At the a mean-field microkinetic model on r²SCAN+rVV10//rev-vdW-DF2 (worse than guessing on published processes) level, thermal atomic layer deposition of Ru on Ru(0001) using [RuCl2(CO)3]2 and Si2H6 (doses: 10 Pa for 2 s then 100 Pa for 10 s, with 5 s purges) (remark: this model missed its lab check; the model has no sink for the precursor's carbon, so any that stays limits growth; some by-products' volatility is assumed; self-limited growth, with solid RuSi favoured) shows a net number of Ru atoms deposited per unit area per cycle at 200 °C of 15 atoms/nm².